DFT results

clean Si(001)-(2×1) under +1.5% biaxial strain, reaction Te (adatom) + Si (top layer) → Te (top layer) + Si (adatom) (an adatom's exchange into the top layer), surface cell area 2.44 nm² | transition-state theory on RPBE//r2SCAN+rVV10 (remark: not checked against measurements; a bare dimer is flat rather than buckled in some state; a lower path may exist; a structure isn't fully relaxed; on this stretched face a flat dimer may be lower) | base-10 logarithm of the barrier-crossing rate constant in s⁻¹ at 400 °C: -3.7 | base-10 logarithm of the barrier-crossing rate constant in s⁻¹ at 600 °C: 0.2 | base-10 logarithm of the barrier-crossing rate constant in s⁻¹ at 800 °C: 2.7 | base-10 logarithm of the barrier-crossing rate constant in s⁻¹ at 1000 °C: 4.3